Computed values

We ran r²SCAN on TeSO$_4$ [Cc, no. 9] (remark: signs depend on the cell's orientation) and found that its piezoelectric strain constant d11 is 19.5 pC/N, its piezoelectric strain constant d12 is -19.7 pC/N, its piezoelectric strain constant d13 is -51.1 pC/N, its piezoelectric strain constant d15 is -126 pC/N, its piezoelectric strain constant d24 is -13.6 pC/N and its piezoelectric strain constant d26 is -16.5 pC/N.
When Y$_2$RuO$_6$ [P2$_1$/c, no. 14] is calculated with r²SCAN, the rms vibrational amplitude of yttrium along a single axis at T = 298 K is 0.083 angstrom, the rms vibrational amplitude of ruthenium along a single axis at T = 298 K is 0.072 angstrom and the rms vibrational amplitude of oxygen along a single axis at T = 298 K is 0.089 angstrom.
When KTlCl$_4$ [I4$_1$/a, no. 88] is calculated with r²SCAN and r²SCAN+rVV10, the highest polar longitudinal optical phonon frequency is 300 cm^-1.
When SbAsP2 [Cm] is calculated with r²SCAN+rVV10, the upper limit of the phonon spectrum is 442 cm^-1, the highest LO phonon frequency at Γ is 437 cm^-1, the centroid of the phonon DOS is 203 cm^-1, the Debye temp. (from avg. phonon frequency) is 389 K, the widest gap in the phonon density of states is 85 cm^-1 and the vibrational energy at 0 K is 37.7 meV per atom.